{"formula": "PtCu₅", "sg": "Cmmm, no. 65", "case": "neutral vacant platinum site (VPt), supercell size: 36 atoms, chemical potential limit: Pt-rich", "xc": "DFT (r2SCAN)", "formation energy [eV]": 1.83}
{"formula": "ordered YNi₄Ga₀.₅Al₀.₅", "sg": "Cmmm, no. 65", "case": "neutral interstitial carbon (Cᵢ), 36-site supercell, all Δμ = 0 relative to the elemental phases", "xc": "SevenNet-0 (machine-learned potential)", "formation energy [eV]": 0.98}